DFT results

| Crystal | Method | Interatomic distance R(Ga-O) of the newly created bond in the first product [Å] | Mayer bond index for the Ga-O bond formed in the first product | q_Ga (Hirshfeld, product 1) [e] | Length of the new hydrogen–fluorine bond in the second reaction product [Å] | Mayer bond order (MBO) of the newly formed H–F bond in the second product |
|---|---|---|---|---|---|---|
| GaF3 + CH3CH2OH → Ga(CH3CH2O)F2 + HF (gas-phase protonolysis) | ωB97X-D3(BJ) | 1.75 | 1.17 | 0.76 | 0.93 | 0.97 |